Simulation summary

an isolated pair of neutral Zn and Au atoms, lowest electronic state found, head-on collision, by centre-of-mass energy; scalar-relativistic ωB97M-V (remark: not checked against measurements); distance of closest approach at 1 eV 1.958 Å; distance of closest approach at 3 eV 1.833 Å; distance of closest approach at 10 eV 1.629 Å; distance of closest approach at 30 eV 1.405 Å; distance of closest approach at 100 eV 1.140 Å; distance of closest approach at 300 eV 0.898 Å
an isolated pair of neutral Al and Cs atoms, lowest electronic state found, head-on collision, by centre-of-mass energy; scalar-relativistic ωB97M-V (remark: not checked against measurements); distance of closest approach at 1000 eV 0.554 Å; distance of closest approach at 3000 eV 0.3708 Å